Computed values

* Nb25Ba4O40 (P2/m): r2SCAN, for the best-conducting or the mean polarisation (remark: above a zero of ε1 at 0.65 eV that is too damped to count) energy of the first plasmon for the polarisation of highest conductivity or averaged over polarisations 12.99 eV
* hexagonal Pd2Ge: r2SCAN+rVV10, for the best-conducting or the mean polarisation (remark: above a zero of ε1 at 1.06 eV that is too damped to count) energy of the first plasmon for the polarisation of highest conductivity or averaged over polarisations 16.01 eV
* Si2TeSe (Pm), wavelength: 633, thickness: 10: PBEsol, for the best-conducting or the mean polarisation (remark: above a zero of ε1 at 0.20 eV that is too damped to count) energy of the first plasmon for the polarisation of highest conductivity or averaged over polarisations 17.12 eV
* alpha2-GaTi3: r2SCAN, for the best-conducting or the mean polarisation (remark: above a zero of ε1 at 0.38 eV that is too damped to count) energy of the first plasmon for the polarisation of highest conductivity or averaged over polarisations 16.19 eV
* GaCo3Fe2 (P-3m1): r2SCAN, for the best-conducting or the mean polarisation (remark: above a zero of ε1 at 1.06 eV that is too damped to count) energy of the first plasmon for the polarisation of highest conductivity or averaged over polarisations 16.09 eV
* Cu4MgNd (F-43m): r2SCAN, for the best-conducting or the mean polarisation energy of the first plasmon for the polarisation of highest conductivity or averaged over polarisations 12.48 eV
* NiFe7 (Im-3m): r2SCAN, for the best-conducting or the mean polarisation energy of the first plasmon for the polarisation of highest conductivity or averaged over polarisations 7.11 eV
* BiSc2Te (P63/mmc): r2SCAN+rVV10, for the best-conducting or the mean polarisation (remark: above a zero of ε1 at 0.94 eV that is too damped to count) energy of the first plasmon for the polarisation of highest conductivity or averaged over polarisations 15.87 eV